Computed values

| compound | case | functional | remark | result |
|---|---|---|---|---|
| V_N near the Si$_{3}$N$_{4}$/GaN interface on the polar faces of GaN | 3.9 Å into the GaN from interface 1, the Ga face, (0001), of GaN against Si3N4, at a site bonded to 4 Ga | HSE06 | one site in one model; a metastable level; this method missed its lab check | vertical CTL from q = +2 to q = +1 with respect to the GaN VBM 1.36 eV; reorganisation energy released in charge state +1 after vertical charge transition from +2 0.94 eV; ΔQ (+2/+1) 3.7 amu^½ Å |
| Al$_{2}$O$_{3}$/GaN(0001) interface with a nearby oxygen vacancy | 4.8 Å into the amorphous Al2O3 from interface 1, the Ga face, (0001), of GaN against Al2O3, at a site bonded to 3 Al | HSE06 | one site in one model; a metastable level; not converged with the cell's size; a lower structure may be missing; this method missed its lab check; includes rebonding | vertical CTL from q = +1 to q = +2 with respect to the GaN VBM -0.24 eV; reorganisation energy released in charge state +2 after vertical charge transition from +1 2.76 eV; ΔQ (+2/+1) 17.2 amu^½ Å |
| interstitial H near the interface of pseudomorphic Al0.5Ga0.5N on GaN(0001) | 2.4 Å into the Al0.5Ga0.5N from interface 1, the Ga face, (0001), of GaN against Al0.5Ga0.5N, bonded to 1 N at charge +1, bonded to 2 Al + 1 Ga at charge -1 | HSE06 | one site in one model; one charge is only metastable; its depth differs with its charge; this method missed its lab check; includes rebonding | vertical CTL from q = 0 to q = +1 with respect to the GaN VBM 0.09 eV; reorganisation energy released in charge state +1 after vertical charge transition from 0 3.57 eV; ΔQ (+1/0) 8.2 amu^½ Å |
| SiO$_{2}$/GaN(1-100) interface with a nearby oxygen vacancy | 4.3 Å into the amorphous SiO2 from interface 2, at a site bonded to 2 Si | HSE06 | one site in one model; a metastable level; not converged with the cell's size; this method missed its lab check; includes rebonding | vertical CTL from q = +1 to q = +2 with respect to the GaN VBM 0.23 eV; reorganisation energy released in charge state +2 after vertical charge transition from +1 2.57 eV; ΔQ (+2/+1) 9.7 amu^½ Å |
| single nitrogen vacancy near the interface of fully strained Al$_{0.25}$Ga$_{0.75}$N on (0001)-oriented GaN | 3.6 Å into the GaN from interface 2, the N face, (000-1), of GaN against Al0.25Ga0.75N, at a site bonded to 4 Ga | HSE06 | one site in one model; this method missed its lab check | vertical CTL from q = 0 to q = -1 with respect to the GaN VBM 3.84 eV; reorganisation energy released in charge state -1 after vertical charge transition from 0 0.70 eV; vertical CTL from q = -1 to q = 0 with respect to the GaN VBM 2.37 eV; reorganisation energy released in charge state 0 after vertical charge transition from -1 0.77 eV; ΔQ (0/-1) 3.0 amu^½ Å |